rev-vdW-DF2 gives a freestanding sheet of Cu2ReBr6 in No. 148 (1-layer slab) an energy of cleavage of 0.27 J m⁻². DFT-PBE gives neutral Al on the P site (AlP) (next to 4 Ga) in Ga3AlP4 in No. 25 (simulation box of 32 atoms) (remark: doubtful: the moment doesn't fit the electron count, so bands are partly filled on this k-mesh) a net spin magnetisation per cell of 0.885 μB and a max. atomic spin moment ms of 0.084 μB. hybrid DFT (HSE06) predicts that neutral Mo on the Se site (MoSe) in MoSeTe in No. 187 (simulation box of 24 atoms) (remark: doubtful) has a computed largest spacing between adjacent energy levels near the Fermi level of 0.632 eV and a net spin magnetisation per cell of 2 μB. DFT (r2SCAN) predicts that Mg9Te8S in No. 8 (closely spaced impurity pair) has a minimum S–S separation of 4.317 Å.